Simulation summary

We ran MACE-MPA-0 (machine-learned potential) on RbKAu2SeS in Amm2 and found that its energy of mixing from RbKAu2S2 and RbKAu2Se2 in the Amm2 structure is 1.658 meV/atom.